First-principles data

Within r²SCAN+U+rVV10, Bi2FeO5 (space group P1) is found to have a volume of 13.1 Å³/atom.
Ca2MnRuO6 (space group P21/c) was studied in DFT-r2SCAN, where its largest atomic moment equals 2.83 μB, its magnetisation equals 0.11 T, its size of the spin polarisation at Fermi level equals 100 % and its lead of parallel spins over the best other order equals -77 meV per magnetic atom.
Within DFT-HSE06, sodium lithium iron oxide (Na₃LiFe₄O₁₂) (space group R3) is found to have a calculated band gap of 2.29 eV.
Within DFT-r2SCAN, Sc₂MgSe₄ spinel(111) surface is found to have a surface energy of 0.72 J/m2.
anti-bixbyite Be₃P₂ was studied in r²SCANh, where its formation energy equals -0.31 eV/atom.
gadolinium ruthenium oxide (Gd₂RuO₅) (space group Pnma) was studied in DFT-r2SCAN, where its bulk modulus equals 139 GPa.
strontium scandium oxide (SrSc₂O₂) (space group P1) (spin-restricted) was studied in DFT-r2SCAN, where its volume equals 21.4 Å³/atom.
Within DFT-r2SCAN, NaReSiO6 (space group P-1) is found to have a calculated band gap of 3.94 eV.
Within r²SCAN+U, scandium titanium oxide (ScTi₂O₅) (space group Cc) is found to have a calculated band gap of 0.71 eV.
Within r²SCAN+rVV10, Sc₂HgSiO₆ (space group C2/c) is found to have a volume of 12.1 Å³/atom.
Within r²SCAN+U, CuSiO₃ (space group Pbam) (remark: the magnetic order is undecided) is found to have a largest atomic moment of 0.74 μB, a magnetisation of 0.00 T and a lead of parallel spins over the best other order of -0.4 meV per magnetic atom.
Within DFT-r2SCAN, Bi2MgO6 (space group P42/mnm) is found to have a formation energy of -1.39 eV/atom.
AlWO5 (space group Pc) was studied in HSE06+D3, where its formation energy equals -2.25 eV/atom.
intermetallic Rh₇IrAl₈ (space group Pm3̄m) was studied in DFT-r2SCAN, where its net magnetic moment equals 0.00 μB/atom.
Within DFT-r2SCAN, intermetallic PdGaAl (space group P4/nmm) is found to have a density of 6.55 g/cm³, an energy above competing phases of 77 meV/atom, a cohesive energy of 4.05 eV/atom and a states at Fermi level of 0.34 per eV per atom.
ZrScO₂N (space group Ibca) was studied in diffusion Monte Carlo on cohesion (with LDA's fixed nodes), where its cohesive energy by diffusion Monte Carlo equals 7.10 eV per atom.
Within DFT-r2SCAN, the (201) facet of manganese palladium boride (Mn₂Pd₆B) (space group P4/mmm) is found to have a surface energy of 1.61 J/m2.
samarium iron cobalt boride (SmFeCo₃B) (space group P6/mmm) was studied in DFT-r2SCAN (remark: 4f moments left out), where its largest atomic moment equals 2.95 μB, its magnetisation equals 0.00 T, its size of the spin polarisation at Fermi level equals 0.00 % and its lead of parallel spins over the best other order equals -6 meV per magnetic atom.
Within r²SCAN+DMFT at 600 K with no U on the anions, rutile NiO₂ (double counting: following, bands: r2scan, kelvin: 600) is found to have a magnetic ions' share of the states at the poorer edge of the gap by DMFT, taken as 0 if there is no gap or a wide band sets it of 0.00 %.
strontium yttrium aluminum oxide (Sr₆Y₂Al₄O₁₅) (space group C2) was studied in DFT-r2SCAN, where its net magnetic moment equals 0.00 μB/atom.
intermetallic Ti₂Ni₃Bi₃ (space group P3̄1m) was studied in r²SCAN+rVV10, where its net magnetic moment equals 0.02 μB/atom.
intermetallic BaSr₃Ag₄Bi₄(311̄) surface (space group C2/m) was studied in r²SCAN+rVV10, where its surface energy equals 0.69 J/m2.
Ca2RhO5 (space group Pnma) was studied in DFT-r2SCAN, where its density equals 4.51 g/cm³ and its cohesive energy equals 4.88 eV/atom.
Within r²SCAN+rVV10, mercury beryllium selenide (HgBeSe₂) (space group I4̄2d) is found to have a shear modulus of 29 GPa and a Young's modulus of 76 GPa.